Simulation summary

Task: estimate the MS-PBEl result for Zr<sub>2</sub>CoNiSi<sub>2</sub> [Pmc2<sub>1</sub>] (remark: doubtful: it includes the strain energy of another functional's geometry).
Answer: excess enthalpy over a mechanical mixture of Pnma ZrCoSi and Pnma ZrNiSi 8.541 meV atom⁻¹